Computed values

1. NbSiAs [P4/nmm, No. 129]: DFT (PBE) calculated band-gap energy 0.00 eV [measured: band gap = 0 eV (PbFCl type, a metal, no gap)]
2. GaMn2Si [Pmn2_1, No. 31], (100) face, 7.7 Å thick layer: DFT-LDA calculated band-gap energy 0.00 eV